DFT results

PBEsol on r2SCAN geometries run on vanadium nitride (space group P-6m2), Pd in solid solution, rich limits set by the pure elements or spontaneous vacancies, ignoring other compounds (remark: the same calculation in r2SCAN missed its lab check; this route is in doubt) finished: equilibrium activation energy of diffusion by V vacancies, from its most stable site (V-rich) = 7.22 eV, equilibrium activation energy of diffusion by N vacancies, from its most stable site (V-rich) = 5.24 eV, equilibrium activation energy of diffusion by V vacancies, from its most stable site (N-rich) = 4.46 eV, equilibrium activation energy of diffusion by N vacancies, from its most stable site (N-rich) = 13.51 eV